Computed values

Q: What does r²SCAN with independent particles and HSE06's gap, at long wavelengths give for B3AsSe6 in Pa-3 (gap: HSE06, wavelength: 589, thickness: 500)?
A: The static refractive index in the independent-particle approximation is 2.20 and the independent-particle birefringence Δn in the long-wavelength limit is 0.000.

Task: estimate the r²SCAN with independent particles and HSE06's gap, at long wavelengths result for K2NaGaP2 in Ibam (gap: HSE06, wavelength: 589, thickness: 500).
Answer: static refractive index in the independent-particle approximation 2.49 and independent-particle birefringence Δn in the long-wavelength limit 0.153

Task: estimate the r²SCAN with independent particles and HSE06's gap, at long wavelengths result for NbS2ICl in P-1 (gap: HSE06, wavelength: 1550, thickness: 500).
Answer: static refractive index in the independent-particle approximation 2.52 and independent-particle birefringence Δn in the long-wavelength limit 0.242

Q: What does r²SCAN with independent particles and HSE06's gap, at long wavelengths give for Cu2SrO2 in I41/amd (gap: HSE06, wavelength: 589, thickness: 500)?
A: The static refractive index in the independent-particle approximation is 2.23 and the independent-particle birefringence Δn in the long-wavelength limit is 0.051.

Task: estimate the r²SCAN with independent particles and HSE06's gap, at long wavelengths result for HgCuSi3As5 in P1 (gap: HSE06, wavelength: 589, thickness: 500).
Answer: static refractive index in the independent-particle approximation 3.76 and independent-particle birefringence Δn in the long-wavelength limit 0.222

Q: What does r²SCAN with independent particles and HSE06's gap, at long wavelengths give for delafossite AlAgO2 in R-3m (gap: HSE06, wavelength: 532, thickness: 500)?
A: The static refractive index in the independent-particle approximation is 2.22 and the independent-particle birefringence Δn in the long-wavelength limit is 0.084.

Q: What does r²SCAN+rVV10 with independent particles and HSE06's gap, at long wavelengths give for CdHgS2 in Ibam (gap: HSE06, wavelength: 589, thickness: 500)?
A: The static refractive index in the independent-particle approximation is 2.51 and the independent-particle birefringence Δn in the long-wavelength limit is 0.410.

Q: What does r²SCAN with independent particles and HSE06's gap, at long wavelengths give for LiBrO3·H2O in P1 (gap: HSE06, wavelength: 589, thickness: 500)?
A: The static refractive index in the independent-particle approximation is 1.72 and the independent-particle birefringence Δn in the long-wavelength limit is 0.268.

Q: What does r²SCAN with independent particles and HSE06's gap, at long wavelengths give for BaN3Cl in P21/m (gap: HSE06, wavelength: 589, thickness: 500)?
A: The static refractive index in the independent-particle approximation is 1.85 and the independent-particle birefringence Δn in the long-wavelength limit is 0.537.

Q: What does r²SCAN+rVV10 with independent particles and HSE06's gap, at long wavelengths give for Ag2BeGeTe4 in I-4 (gap: HSE06, wavelength: 589, thickness: 500)?
A: The static refractive index in the independent-particle approximation is 3.22 and the independent-particle birefringence Δn in the long-wavelength limit is 0.019.

Q: What does PBEsol with independent particles and HSE06's gap, at long wavelengths give for MoMgBa2N4 in P3121 (gap: HSE06, wavelength: 589, thickness: 500)?
A: The static refractive index in the independent-particle approximation is 2.41 and the independent-particle birefringence Δn in the long-wavelength limit is 0.039.

Q: What does r²SCAN with independent particles and HSE06's gap, at long wavelengths give for PbNaSeBr in P4/nmm (gap: HSE06, wavelength: 589, thickness: 500)?
A: The static refractive index in the independent-particle approximation is 2.88 and the independent-particle birefringence Δn in the long-wavelength limit is 0.699.

Task: estimate the r²SCAN+rVV10 with independent particles and HSE06's gap, at long wavelengths result for Na2AgAs in Cmcm (gap: HSE06, wavelength: 589, thickness: 500).
Answer: static refractive index in the independent-particle approximation 3.14 and independent-particle birefringence Δn in the long-wavelength limit 0.798

Task: estimate the r²SCAN+rVV10 with independent particles and r²SCAN+rVV10's gap, at long wavelengths result for CsHgScSe3 in Cmcm (gap: own, wavelength: 2000, thickness: 500).
Answer: static refractive index in the independent-particle approximation 2.67 and independent-particle birefringence Δn in the long-wavelength limit 0.378

Q: What does r²SCAN with independent particles and G0W0's gap, at long wavelengths give for SnHfS3 in Pnma (gap: G0W0, wavelength: 589, thickness: 500)?
A: The static refractive index in the independent-particle approximation is 2.68 and the independent-particle birefringence Δn in the long-wavelength limit is 0.116.

Q: What does r²SCAN with independent particles and HSE06's gap, at long wavelengths give for MoGa4Ca3O12 in Ia-3 (gap: HSE06, wavelength: 589, thickness: 500)?
A: The static refractive index in the independent-particle approximation is 2.06 and the independent-particle birefringence Δn in the long-wavelength limit is 0.000.

Task: estimate the r²SCAN with independent particles and HSE06's gap, at long wavelengths result for AlHS2 in Cc (gap: HSE06, wavelength: 589, thickness: 500).
Answer: static refractive index in the independent-particle approximation 2.02 and independent-particle birefringence Δn in the long-wavelength limit 0.121

Q: What does r²SCAN with independent particles and HSE06's gap, at long wavelengths give for Nb2Hg2O6Se in C2 (gap: HSE06, wavelength: 589, thickness: 500)?
A: The static refractive index in the independent-particle approximation is 2.44 and the independent-particle birefringence Δn in the long-wavelength limit is 0.023.

Q: What does r²SCAN with independent particles and HSE06's gap, at long wavelengths give for BaBO2(OH) in P21/c (gap: HSE06, wavelength: 589, thickness: 500)?
A: The static refractive index in the independent-particle approximation is 1.70 and the independent-particle birefringence Δn in the long-wavelength limit is 0.116.

Q: What does r²SCAN with independent particles and HSE06's gap, at long wavelengths give for ThCr2Si2-type Cu2BaS2 (gap: HSE06, wavelength: 589, thickness: 500)?
A: The static refractive index in the independent-particle approximation is 2.75 and the independent-particle birefringence Δn in the long-wavelength limit is 0.024.

Q: What does r²SCAN+rVV10 with independent particles and HSE06's gap, at long wavelengths give for GaTeCl in Pnnm (gap: HSE06, wavelength: 589, thickness: 500)?
A: The static refractive index in the independent-particle approximation is 2.43 and the independent-particle birefringence Δn in the long-wavelength limit is 0.264.

Task: estimate the r²SCAN+rVV10 with independent particles and HSE06's gap, at long wavelengths result for AlInSb2 in P-4m2 (gap: HSE06, wavelength: 589, thickness: 500).
Answer: static refractive index in the independent-particle approximation 3.39 and independent-particle birefringence Δn in the long-wavelength limit 0.007

Q: What does r²SCAN+rVV10 with independent particles and HSE06's gap, at long wavelengths give for CdAgLaAs2 in P3m1 (gap: HSE06, wavelength: 2000, thickness: 500)?
A: The static refractive index in the independent-particle approximation is 3.76 and the independent-particle birefringence Δn in the long-wavelength limit is 0.070.

Q: What does r²SCAN with independent particles and HSE06's gap, at long wavelengths give for BaS3 in P-421m (gap: HSE06, wavelength: 589, thickness: 500)?
A: The static refractive index in the independent-particle approximation is 2.35 and the independent-particle birefringence Δn in the long-wavelength limit is 0.143.